Simulation summary

We ran scalar-relativistic LDA on a free pair of neutral yttrium and xenon atoms (lowest potential curve found, separated-atom asymptote set to zero) (remark: not checked against measurements) and found that its pair potential V(r) at r = 3.75 Å is -0.108 eV.